DFT results

compound  symmetry  theory  work function [eV]
BaPd(010)  Cmcm  DFT (PBEsol)  2.11